DFT results

[DFT (r2SCAN)] Li2SiSe2S in No. 36: formation energy = -1.08 eV/atom
[DFT (PBEsol)] AgCuCl6 in No. 149: formation energy = -0.24 eV/atom
[rVV10] MgCo4Ga3 in P4/mmm: formation energy = -0.18 eV/atom
[MACE-MPA-0 (machine-learned potential)] KU2Se6 in Immm: formation energy = -1.07 eV/atom
[vdW-DF2] SnSi7 in R-3m (remark: doubtful: it includes the strain energy of another functional's geometry): formation energy = 0.13 eV/atom
[DFT (PBEsol)] Cu2CoGeTe4 in No. 121 (remark: not the ground state): formation energy = 0.00 eV/atom
[SevenNet-l3i5+D3(BJ) (machine-learned potential)] Ca6SO2F6 in No. 162: formation energy = -3.47 eV/atom
[MACE-MPA-0 (machine-learned potential)] Nb2N in No. 136: formation energy = -0.82 eV/atom; vs lab value: Nb2N (phase not stated): formation enthalpy -59.9 kcal/mol (298 K)
[DFT (PBEsol)] ZrTiNi2Si2 in P-4m2: formation energy = -0.83 eV/atom
[MACE-MPA-0 (machine-learned potential)] Zr2N in No. 141: formation energy = -1.23 eV/atom
[PBEsol+D3(BJ)] K2AuLiTe2 in C2/m: formation energy = -0.69 eV/atom
[r²SCAN+SOC] AgAuIn4 in Amm2 (remark: doubtful: it includes the strain energy of another functional's geometry): formation energy = -0.08 eV/atom
[DFT (PBEsol)] Ta2Fe3Al in P4/mmm: formation energy = -0.31 eV/atom
[SevenNet-0 (machine-learned potential)] NbCo2Si in Fm-3m: formation energy = -0.41 eV/atom
[DFT (PBEsol)] AuCu2GaS4 in Ama2: formation energy = -0.32 eV/atom
[DFT (r2SCAN)] Ba3CaRu2O9 in No. 164: formation energy = -2.33 eV/atom